We ran TASK on Ca3BaH4N4 [No. 107] and found that its directionally averaged hole effective mass (harmonic mean) is 1.142 m_0.
We ran LDA on PbPdF6 [No. 166] and found that its directionally averaged hole effective mass (harmonic mean) is 2.073 m_0.
We ran rVV10 on GeS2O8 [No. 12] (remark: doubtful) and found that its directionally averaged hole effective mass (harmonic mean) is 3.889 m_0.
When BaSO4 [I41/amd] is calculated with SG4 (remark: doubtful), the directionally averaged hole effective mass (harmonic mean) is 5.635 m_0.
We ran r2SCAN+D3(BJ) on Cs2AsBr5 [No. 107] and found that its directionally averaged hole effective mass (harmonic mean) is 1.872 m_0.
When Ir3RbCs2S6 [No. 8] is calculated with TM, the directionally averaged hole effective mass (harmonic mean) is 0.975 m_0 and the formation energy referenced to the R3m phases of CsIrS2 and RbIrS2 is 3.520 meV per atom.
When Lu4Sr3O9 [No. 155] is calculated with PBEsol, the directionally averaged hole effective mass (harmonic mean) is 0.965 m_0, the GH is 55.92 GPa, the Hill-averaged Young's modulus is 145.9 GPa, the elastic constant C11 is 216.1 GPa and the elastic constant C12 is 101.2 GPa.
We ran rMS-RPBEl on Mg2TeO5 [No. 63] and found that its directionally averaged hole effective mass (harmonic mean) is 2.546 m_0.